Simulation summary

SnPb2CGe2 (space group P3m1), P substituting for Ge (next to 4 Pb), 25% P | PBE | density of states within about 0.4 eV of the Fermi level: 0.311 states/eV per atom